Calculated properties

Within DFT (LDA), orthorhombic LiNaH4O2Cl2 in Cmcm (remark: doubtful: it includes the strain energy of another functional's geometry) is found to have a ΔH_mix relative to LiH2OCl (Cmcm) and NaH2OCl (Cmcm) of 4.910 meV/atom.